orthorhombic FeB₄, (010)-oriented surface, 13.2 Å thin film
functional: LDA
average DOS within approximately ±0.2 eV of the Fermi level: 0.240 states/eV per atom
near-EF spin polarization: -4.96 %
max. atomic spin moment ms: 0.266 Bohr magnetons

Hg₂Rb in Imma, no. 74, (100)-oriented surface, 8.0 Å thin film
functional: PBEsol
electron work function: 2.79 eV

ZrO2 in P42/nmc
functional: PBEsol
ΔHf: -3.53 eV per atom
measured: ZrO2 (phase not stated): formation enthalpy = -1097 kJ/mol (298 K)

Al₃AsSb₂ in Cm, no. 8
functional: PBE
calculated widest band gap in the vicinity of the Fermi level: 1.064 eV
calculated energy gap between occupied and unoccupied states: 1.064 eV

SnTaTe₄ in P2/m, no. 10
functional: PBE+D3(BJ)
mean atomic volume: 29.3 Å^3/atom

GeSb2Se2Te2 in R3m, sheet, 2 layers
functional: rev-vdW-DF2
remark: doubtful
electron work function: 5.97 eV

AlB2-type Ga₂Ca, (112̄0)-oriented surface, 10.8 Å thin film
functional: PBEsol
remark: doubtful: it includes the strain energy of another functional's geometry
surface energy: 1.18 J/m^2

KTlBr2 in P-3m1, (11-20) surface, 6.8 Å film
functional: PBE
electron affinity (EA): 2.40 eV

MoPt2-type Ni₂V, (010)-oriented surface, 8.8 Å thin film
functional: SevenNet-l3i5 (machine-learned potential)
surface energy: 2.43 J/m^2

alpha-Ga₂O₃, (0001)-oriented surface, 13.4 Å thin film
functional: LDA
ionisation energy: 7.22 eV

Ga₅InPAs₅ in P3m1, no. 156, S dopant on an As site (S_As) (site 4 of 5), 1/15 substitution
functional: PBEsol
lattice constant a: 4.038 Å
cell length c: 19.74 Å
⟨dNN⟩ (dopant site, 4-fold coordination): 2.475 Å
volume change per atom: 0.462 %

PtSeTe in P3m1, no. 156, neutral Se vacancy (V_Se), 27-atom supercell, elemental reference states
functional: PBEsol
remark: doubtful: it relaxed to a cell whose proportions differ from the given one's by over 8%
formation energy E_f: 1.96 eV

TiMn2Sn in Ama2, (100) surface, 8.8 Å film
functional: PW91
remark: doubtful
total magnetic moment per atom: 0.81 Bohr magnetons per atom

BeCd2SSe2 in Imm2, (010) surface, 18.4 Å film
functional: PBEsol
electron affinity (EA): 4.27 eV

SnGeBi₄Te₈ in C2/m, no. 12, 2D sheet, layer count 1
functional: LDA
remark: doubtful: it includes the strain energy of another functional's geometry
ΔHf: -0.15 eV per atom

FeBi₂LaO₆ in R3, no. 146, Pb dopant on a Bi site (Pb_Bi) (6-fold site), 1/8 substitution
functional: PBEsol
total spin magnetic moment of the cell: 19 Bohr magnetons
max. atomic spin moment ms: 3.933 Bohr magnetons

monoclinic AlNbO4 in C2/m, (100) surface, 17.4 Å film
functional: HSE06@PBE
calculated direct gap Eg,dir: 5.325 eV

PtNi₇ in Fm3̄m, no. 225, Au dopant on a Ni site (Au_Ni) (next to 12 Ni), x_Au = 14.3%
functional: revPBE
average DOS within approximately ±0.4 eV of the Fermi level: 1.496 states/eV per atom
near-EF spin polarization: -64.94 %
total spin magnetic moment of the cell: 4.051 Bohr magnetons
max. atomic spin moment ms: 0.622 Bohr magnetons

In2GaAs2Sb in Imm2, (010) surface, 19.6 Å film
functional: HSE03
electron affinity (EA): 4.14 eV

PdHg2Al in Pm
functional: PBEsol
mean atomic volume: 18.9 Å^3/atom

CuSr₂O₂I₂, La dopant on a Sr site (La_Sr) in a sheet, x_La = 25%
functional: PBEsol
remark: doubtful
electron work function: 4.42 eV

NbTiO₄ in Cmmm, no. 65, (010)-oriented surface, 10.2 Å thin film
functional: r2SCAN
electron work function: 4.21 eV

MnSiSb₂ in P3m1, no. 156
functional: PBEsol
total magnetic moment per atom: 0.89 Bohr magnetons per atom

Mg5Zn2O7 in R-3m, Al substituting for Mg (site 3 of 3), 6.67% Al
functional: PBEsol
lattice constant a: 3.005 Å
cell length c: 51.41 Å
⟨dNN⟩ (dopant site, 6-fold coordination): 1.975 Å
volume change per atom: 1.237 %